formula	space group	theory	E − E_2H [meV/atom]
Td-WSe2	Pmn2_1	PET-OMat-S+D3(BJ) (machine-learned potential)	106.8